r2SCAN meta-GGA predicts that CdBi2O6 in C2/m has a density of 8.900 g/cm^3, a mean NN distance of 2.141 angstrom, a lattice parameter a of 12.73 angstrom, a b-axis lattice constant of 3.518 angstrom, a cell parameter along the c axis of 5.686 angstrom and an angle β between the conventional lattice vectors a and c of 113.4 degrees. r2SCAN meta-GGA gives Al4InN2As3 in R3m a density of 4.261 g/cm^3, a mean NN distance of 2.144 angstrom, a lattice parameter a of 3.739 angstrom, a cell parameter along the c axis of 45.92 angstrom and a mean bond length between the As site and its 4 nearest neighbours of 2.399 angstrom. r2SCAN meta-GGA predicts that ordered HfSe0.75S0.25 in C2 has a density of 10.85 g/cm^3, a mean NN distance of 2.664 angstrom, a lattice parameter a of 4.970 angstrom, a b-axis lattice constant of 12.18 angstrom, a cell parameter along the c axis of 4.969 angstrom and an angle β between the conventional lattice vectors a and c of 90.18 degrees. GGA-PBEsol predicts that FeAu2GeSe4 in Pmn2_1 (remark: not the ground state) has a density of 7.631 g/cm^3, a mean NN distance of 2.422 angstrom, a lattice parameter a of 7.635 angstrom, a b-axis lattice constant of 7.326 angstrom, a cell parameter along the c axis of 6.523 angstrom and a mean bond length between the Au site and its 4 nearest neighbours of 2.640 angstrom. r2SCAN meta-GGA predicts that the nickel tungsten arsenide NiWAs2 in P6_3/mmc has a density of 10.71 g/cm^3, a mean NN distance of 2.441 angstrom, a lattice parameter a of 3.480 angstrom, a cell parameter along the c axis of 11.60 angstrom and a mean bond length between the As site and its 6 nearest neighbours of 2.480 angstrom. r2SCAN meta-GGA gives the titanium palladium nickel phosphide Ti3Pd2Ni2P4 in Pm a density of 6.337 g/cm^3, a mean NN distance of 2.324 angstrom, a lattice parameter a of 6.189 angstrom, a b-axis lattice constant of 3.622 angstrom, a cell parameter along the c axis of 6.986 angstrom and an angle β between the conventional lattice vectors a and c of 90.23 degrees. r2SCAN meta-GGA predicts that gallium niobate (GaNbO4) in P2/c has a density of 5.895 g/cm^3, a mean NN distance of 1.920 angstrom, a lattice parameter a of 4.616 angstrom, a b-axis lattice constant of 5.581 angstrom, a cell parameter along the c axis of 4.957 angstrom and an angle β between the conventional lattice vectors a and c of 90.87 degrees. r2SCAN meta-GGA gives the lead cadmium tin telluride Pb2CdSnTe4 in Cccm a density of 7.393 g/cm^3, a mean NN distance of 3.141 angstrom, a lattice parameter a of 9.017 angstrom, a b-axis lattice constant of 12.76 angstrom and a cell parameter along the c axis of 9.023 angstrom.